Simulation summary

Crystal, Space group, Functional, Result
In9SnTe6, I4/m, r2SCAN+rVV10, Fermi-level DOS projected onto In 5s orbitals (per eV per In atom) 0.14; Fermi-level DOS projected onto In 5p orbitals (per eV per In atom) 0.097; Fermi-level DOS projected onto Sn 5s orbitals (per eV per Sn atom) 0.21; Fermi-level DOS projected onto Sn 5p orbitals (per eV per Sn atom) 0.16; Fermi-level DOS projected onto Te 5s orbitals (per eV per Te atom) 0.024; Fermi-level DOS projected onto Te 5p orbitals (per eV per Te atom) 0.29
Er2Au2In, "P4/mbm, no. 127", r2SCAN meta-GGA, Fermi-level DOS projected onto Er 5d orbitals (per eV per Er atom) 0.77; Fermi-level DOS projected onto Au 5d orbitals (per eV per Au atom) 0.066; Fermi-level DOS projected onto In 5s orbitals (per eV per In atom) 0.037; Fermi-level DOS projected onto In 5p orbitals (per eV per In atom) 0.42
Fe5Si, P4/mmm, r2SCAN meta-GGA, Fermi-level DOS projected onto Fe 3d orbitals (per eV per Fe atom) 0.45; Fermi-level DOS projected onto Si 3p orbitals (per eV per Si atom) 0.18
LiCaGa4, P-6m2, r2SCAN meta-GGA, Fermi-level DOS projected onto Ca 3d orbitals (per eV per Ca atom) 0.43; Fermi-level DOS projected onto Ga 4s orbitals (per eV per Ga atom) 0.019; Fermi-level DOS projected onto Ga 4p orbitals (per eV per Ga atom) 0.41
Mg3HfNi8, R3m, r2SCAN meta-GGA, Fermi-level DOS projected onto Hf 5d orbitals (per eV per Hf atom) 0.39; Fermi-level DOS projected onto Ni 3d orbitals (per eV per Ni atom) 0.90
NiIr2Cu, "P4mm, no. 99", r2SCAN meta-GGA, Fermi-level DOS projected onto Ni 3d orbitals (per eV per Ni atom) 1.32; Fermi-level DOS projected onto Ir 5d orbitals (per eV per Ir atom) 0.94; Fermi-level DOS projected onto Cu 3d orbitals (per eV per Cu atom) 0.22
BaIrB, "Cmce, no. 64", r2SCAN meta-GGA, Fermi-level DOS projected onto Ba 5d orbitals (per eV per Ba atom) 0.42; Fermi-level DOS projected onto Ir 5d orbitals (per eV per Ir atom) 0.19; Fermi-level DOS projected onto B 2p orbitals (per eV per B atom) 0.27
FeCo14Ir, "Amm2, no. 38", r2SCAN meta-GGA, Fermi-level DOS projected onto Fe 3d orbitals (per eV per Fe atom) 0.37; Fermi-level DOS projected onto Co 3d orbitals (per eV per Co atom) 0.57; Fermi-level DOS projected onto Ir 5d orbitals (per eV per Ir atom) 0.46
Sc6SbAs2Se3, "C2/m, no. 12", r2SCAN meta-GGA, Fermi-level DOS projected onto Sc 3d orbitals (per eV per Sc atom) 0.72; Fermi-level DOS projected onto Sb 5s orbitals (per eV per Sb atom) 0.004; Fermi-level DOS projected onto Sb 5p orbitals (per eV per Sb atom) 0.10; Fermi-level DOS projected onto As 4s orbitals (per eV per As atom) 0.003; Fermi-level DOS projected onto As 4p orbitals (per eV per As atom) 0.046; Fermi-level DOS projected onto Se 4p orbitals (per eV per Se atom) 0.062
HfCoGe, Pnma, r2SCAN meta-GGA, Fermi-level DOS projected onto Hf 5d orbitals (per eV per Hf atom) 0.52; Fermi-level DOS projected onto Co 3d orbitals (per eV per Co atom) 0.52; Fermi-level DOS projected onto Ge 4s orbitals (per eV per Ge atom) 0.008; Fermi-level DOS projected onto Ge 4p orbitals (per eV per Ge atom) 0.11
Tl3Ba2NpTe6, "C2/m, no. 12", r2SCAN+rVV10, Fermi-level DOS projected onto Te 5p orbitals (per eV per Te atom) 0.60
Cu5Sn, F-43m, r2SCAN meta-GGA, Fermi-level DOS projected onto Cu 3d orbitals (per eV per Cu atom) 0.14; Fermi-level DOS projected onto Sn 5s orbitals (per eV per Sn atom) 0.073; Fermi-level DOS projected onto Sn 5p orbitals (per eV per Sn atom) 0.81